First-principles data

## Ge3Si3N8 (#5), -1% uniaxial strain along [100]
GLLB-SC results
remark: doubtful
hole effective mass mh* harmonically averaged over directions: 1.439 mₑ

## GaTe, sheet, +4% uniaxial strain in its plane, at right angles to a shortest lattice vector
DFT (PBEsol) results
CBM depth below vacuum: 3.60 eV

## Ta2NbCN2 (Imm2), -1% biaxial strain in the (001) plane
DFT (PBE) results
distance from C to its farthest first-shell neighbor: 2.181 Å
ε⊥ (normal to the (001) plane): 0.733 %

## Mo3TiS8 (#187)
PBE+D3(BJ) results
ΔHf: -1.07 eV atom⁻¹

## AlGa2As3 (#119), +3% biaxial strain in the (001) plane, other dimensions held
PBEsol+D3(BJ) results
E_strain: 20.02 meV/atom
avg. in-plane stress (+ = tension): 4.506 GPa

## Ti2RuFeO6 (R3), -1.5% uniaxial strain along [11-20]
DFT (PBEsol) results
volume per atom: 9.5 Å³ per atom

## HfSnO4 (Cmmm), +3% uniaxial strain along [100]
HSE06@PBE results
theoretical energy gap: 3.70 eV

## CaMgO2 (#166), +2% biaxial strain in the (11-20) plane, other dimensions held
DFT (PBE) results
conduction-band effective mass: 0.35 mₑ

## Fe2CuSr3O6 (#123), +1.6% biaxial strain in the (001) plane, other dimensions held
PET-OMat-S (machine-learned potential) results
E_strain: 6.499 meV/atom
avg. in-plane stress (+ = tension): 4.518 GPa

## Ni2Rh (#164)
DFT (PBE) results
ρ_calc: 9.936 g/cm3
nearest-neighbor distance averaged over all atoms: 2.531 Å
lattice constant a: 2.611 Å
cell parameter along the c axis: 6.237 Å
mean distance d_avg of the 12 nearest atoms from the Ni site: 2.580 Å

## Ga2CS (P3m1)
DFT (PBEsol) results
remark: doubtful
volume per atom: 15.8 Å³ per atom

## PtZrS4 (#10), -3% uniaxial strain along [010]
PBE0@PBE results
theoretical smallest valence-to-conduction band gap at the same k-point: 2.336 eV